First-principles data

When an O atom (neighbours Ga at 1.88 Å (which has 4 O), Zn at 1.93 Å (4 O), Zn at 2.08 Å (4 O), Zn at 2.11 Å (4 O); 2.5 Å from the defect) at an O vacancy (charge +2; the missing O was bonded to 1 In, 1 Ga and 2 Zn; nearest metals Zn at 2.1 Å, In at 2.2 Å, Zn at 2.3 Å, Ga at 2.6 Å and Ga at 3.6 Å) in amorphous InGaZnO4 (cooled at 3 K/ps) is calculated with DFT-r2SCAN (remark: such values missed their lab check; a learned potential made the glass; includes a lasting rearrangement of the glass; the sign means little, as η is near 1), the quadrupole coupling C_Q of ¹⁷O is -3.11 MHz and the field-gradient asymmetry η is 0.90.